{"compound": "2H-MoTe2 (P63/mmc) with S on 1% of the Te sites (2.6×10²⁰ cm⁻³)", "system": "bulk layered crystal, periodic array of neutral dopants, at the undoped r2SCAN+rVV10 lattice, no spin-orbit coupling", "method": "LAK on r²SCAN+rVV10 geometries", "remark": "not checked against measurements", "number of itinerant carriers in the host bands per dopant": 0.00}
{"compound": "Zr-substituted 2H-WS2 (P63/mmc, 4.17% of W replaced, N_Zr = 7.7×10²⁰ cm⁻³)", "system": "bulk layered host at its undoped r2SCAN+rVV10 lattice constants, regularly spaced neutral dopants, without spin-orbit effects", "method": "HSE06 on r²SCAN+rVV10 geometries", "remark": "not checked against measurements; one dopant per cell can't show mixed charge states", "number of itinerant carriers in the host bands per dopant": 0.00}
{"compound": "N-doped InP (F-43m, 6.25% of P sites substituted, 1.2×10²¹ cm⁻³)", "system": "periodic doping, neutral charge state, lattice vectors held at pristine r2SCAN+rVV10 values, SOC off", "method": "HSE06 on r²SCAN geometries", "remark": "not checked against measurements", "number of itinerant carriers in the host bands per dopant": 0.00, "calculated forbidden energy gap of the dopant-free host [eV]": 1.393, "calculated energy gap between the highest occupied and lowest unoccupied bands of the doped cell on the k-point mesh [eV]": 0.869}
{"compound": "InP (F-43m) with Sc on 3.12% of the In sites (6.1×10²⁰ cm⁻³)", "system": "periodic array of neutral dopants, at the undoped r2SCAN+rVV10 lattice, no spin-orbit coupling", "method": "DFT (r2SCAN)", "remark": "not checked against measurements", "number of itinerant carriers in the host bands per dopant": 0.00}
{"compound": "Zn-doped 4H-SiC (P6₃mc, 1.3×10²¹ cm⁻³, 2.78% of Si sites substituted)", "system": "periodically repeated neutral dopants, h site coordinated by 4 C, r2SCAN lattice constants of the pristine host, site symmetry 3m, no SOC", "method": "DFT (r2SCAN)", "remark": "not checked against measurements; another form is close in energy, and other methods may prefer it; one dopant per cell can't show mixed charge states", "number of itinerant carriers in the host bands per dopant": 0.00}
{"compound": "gallium-doped InSb (F-43m) with a dopant concentration of 4.5×10²⁰ atoms/cm³ (3.12% of the indium replaced)", "system": "periodic doping, neutral charge state, lattice vectors held at pristine r2SCAN+rVV10 values, SOC off", "method": "LAK on r²SCAN geometries", "remark": "not checked against measurements", "number of itinerant carriers in the host bands per dopant": 0.00}
{"compound": "scandium-doped GaAs (F-43m) with a dopant concentration of 6.9×10²⁰ atoms/cm³ (3.12% of the gallium replaced)", "system": "regularly spaced neutral dopants, constrained to the pristine r2SCAN cell, no SO coupling", "method": "TASK on r²SCAN geometries", "remark": "not checked against measurements", "number of itinerant carriers in the host bands per dopant": 0.00}
{"compound": "InAlP2 (P-4m2) with C on 12.5% of the In sites (1.4×10²¹ cm⁻³)", "system": "ordered alloy, periodic array of neutral dopants, at the undoped r2SCAN lattice, site symmetry m, no spin-orbit coupling", "method": "DFT (r2SCAN)", "remark": "not checked against measurements; another form is close in energy, and other methods may prefer it; one dopant per cell can't show mixed charge states", "number of itinerant carriers in the host bands per dopant": 0.00}
{"compound": "HfS2 (P-3m1) with P on 1.04% of the S sites (3.1×10²⁰ cm⁻³)", "system": "bulk layered crystal, periodic array of neutral dopants, at the undoped r2SCAN+rVV10 lattice, no spin-orbit coupling", "method": "TASK on r²SCAN+rVV10 geometries", "remark": "not checked against measurements; one dopant per cell can't show mixed charge states", "number of itinerant carriers in the host bands per dopant": 0.00}
{"compound": "heavily Bi-doped In2O3 (Ia-3) with 3.12% substitution on the In sublattice (9.5×10²⁰ cm⁻³)", "system": "charge-neutral periodic doping, site bonded to 6 oxygen atoms, cell fixed to the undoped r2SCAN lattice, dopant site symmetry -3, no spin-orbit interaction", "method": "LAK on r²SCAN geometries", "remark": "not checked against measurements; another form is close in energy, and other methods may prefer it; one dopant per cell can't show mixed charge states", "number of itinerant carriers in the host bands per dopant": 0.00}
{"compound": "3C-SiC (F-43m) with Be on 3.12% of the C sites (1.5×10²¹ cm⁻³)", "system": "periodic array of neutral dopants, at the undoped r2SCAN lattice, site symmetry -42m, no spin-orbit coupling", "method": "LAK on r²SCAN geometries", "remark": "not checked against measurements; another form is close in energy, and other methods may prefer it; one dopant per cell can't show mixed charge states", "number of itinerant carriers in the host bands per dopant": 0.00}
{"compound": "monoclinic β polymorph of Ga2O3 (C2/m) with Ga-site La doping (site fraction 8.33%, dopant density 3.2×10²¹/cm³)", "system": "charge-neutral periodic doping, site bonded to 6 oxygen atoms, cell fixed to the undoped r2SCAN lattice, no spin-orbit interaction", "method": "LAK on r²SCAN geometries", "remark": "not checked against measurements; the host is distorted throughout the cell", "number of itinerant carriers in the host bands per dopant": 0.00}
{"compound": "silicon-doped AlSb (F-43m) with a dopant concentration of 2.7×10²⁰ atoms/cm³ (1.56% of the aluminum replaced)", "system": "periodic doping, neutral charge state, lattice vectors held at pristine r2SCAN+rVV10 values, SOC off", "method": "TASK on r²SCAN geometries", "remark": "not checked against measurements; one dopant per cell can't show mixed charge states", "number of itinerant carriers in the host bands per dopant": 0.00}
{"compound": "F-substituted 2H-MoS2 (P63/mmc, 2.08% of S replaced, N_F = 7.7×10²⁰ cm⁻³)", "system": "bulk layered material, dopants in the neutral charge state, periodically repeated, pristine-host r2SCAN+rVV10 cell, Cs (m) point symmetry at the dopant site, without SOC", "method": "LAK on r²SCAN+rVV10 geometries", "remark": "not checked against measurements; another form is close in energy, and other methods may prefer it; one dopant per cell can't show mixed charge states", "number of itinerant carriers in the host bands per dopant": 0.00}